Computed values

ordered Mg₀.₅Zn₀.₅O (P3m1, #156) was studied in WC (remark: doubtful: it includes the strain energy of another functional's geometry), where its energy relative to the P6̄m2 phase equals 16.00 meV per atom.
HfS (I4₁md, #109) was studied in MACE-MPA-0 (machine-learned potential), where its energy relative to the P6̄m2 phase equals 53.70 meV per atom.
Within optB88-vdW, HfTe (I41md) is found to have an energy relative to the P6̄m2 phase of 26.43 meV per atom.
RuB (I4₁md, #109) was studied in optB88-vdW (remark: doubtful: it includes the strain energy of another functional's geometry), where its energy relative to the P6̄m2 phase equals 70.82 meV per atom.